{"formula": "Ru5Rh", "sg": "C2/m", "xc": "r²SCAN", "min. Rh–1NN distance [Å]": 2.680, "distance from Rh to its farthest first-shell neighbor [Å]": 2.712}